With PET-MAD, in a cluster expansion on structures that the potential relaxed and DFT didn't, we obtain for Be₁₀Al₂C₅N₂ [R3m] (pair: C N) an antisite fraction at 1000 K from an MLIP-based cluster expansion of 0.0 % and an ordering energy ΔE_ord (CE trained on ML potential energies) of 231 meV atom⁻¹.